compound	symmetry	system	method	remark	result	lab value
C7H12AgNO3S	No. 5	(100) surface plane, top layer H, then C, half a plane of H, Ag, S and H, from the bulk band edges	HSE06 hybrid DFT	-	E_vac − E_VBM 5.33 eV	-
gallium selenide	No. 12	-	r²SCAN+rVV10	-	formation energy per atom -0.60 eV atom⁻¹	GaSe (phase not stated): formation enthalpy = -38 kcal/mol (298 K)
ordered CuIn0.5Ga0.5TeSe	No. 5	Mg substitutional on Ga, in the growth that favours it most	r²SCAN+rVV10 with HSE06 band edges	-	defect formation energy E^f for a mid-gap Fermi level 0.33 eV	-
CdKSb	No. 129	Cd-on-Sb antisite, in the growth that favours it most	r²SCAN+rVV10 with HSE06 band edges	-	defect formation energy E^f for a mid-gap Fermi level 1.29 eV	-
α-silicon nitride	No. 159	N self-interstitial	r²SCAN with HSE06 band edges	-	unpaired-electron count n_unp at a net charge of +1 2; unpaired-electron count n_unp at a net charge of -1 0.00; unpaired-electron count n_unp at a net charge of -3 0.00	-
gallium nitride	-	complex formed by a Zn substitutional on Ga and a Sc substitutional on Ga	r2SCAN meta-GGA	-	minimum energy found with respect to the nearest pair for charge -1 and defect–defect distance 4.5 Å 0.02 eV	-
ordered Sn0.75Ge0.25O2	No. 71	Sn-on-Ge antisite, in the growth that favours it most	r²SCAN with HSE06 band edges	Its formation energy is below zero at every Fermi level, so either the crystal takes up this defect in bulk, or a competing phase that would limit it isn't listed	defect formation energy E^f for a mid-gap Fermi level -0.24 eV	-
ScAgSe2	No. 164	Ni substitutional on Sc, in the growth that favours it most	r²SCAN with HSE06 band edges	-	defect formation energy at the valence band maximum (q = -1) 1.22 eV; defect formation energy at the valence band maximum (q = -2) 2.75 eV; defect formation energy at the valence band maximum (q = -3) 4.09 eV	-
Cd3Zn2TeSe4	Imm2	(152) surface, ending in CdZn2TeSe3 over Cd2Se, from the bulk band edges	HSE06 hybrid DFT	-	E_vac − E_VBM 5.72 eV	-
Be2ZnSe3	No. 9	Be self-interstitial	r²SCAN with HSE06 band edges	further charges may be stable	spectral width of the emission at room temperature (h⁺ capture, initial q = +1) 0.55 eV	-
ordered InAs0.75P0.25	No. 215	(110) surface plane, top layer In2AsP, then In2As2, from the bulk band edges	HSE06 hybrid DFT	-	CBM depth below vacuum 4.64 eV	-
InGaO3	R-3	(01-12) surface, ending in O over O and In	r2SCAN meta-GGA	-	shift of the outer O atoms toward the vacuum, relative to the slab midplane -0.04 angstrom	-